DFT results

With RPBE with the computational hydrogen electrode, we obtain for Rh3Pt/Rh(111) a η(ORR) of 1.10 V.